crystal, system, functional, remark, Hf-177 isotropic HFCC [MHz], ¹⁷⁷Hf anisotropic hyperfine parameter b (A∥ = a + 2b) [MHz]
m-HfO₂, "Re replacing Hf, charge +2, spin 1/2, about C1 symmetry, nucleus: Hf with 7 O at 2.03 to 2.24 Å, 3.43 Å from the atom with the most spin", PBEsol on HSE06 geometries, hardly checked against measurements for such a metal; the isotropic part lacks core polarization, 27.3, 1.90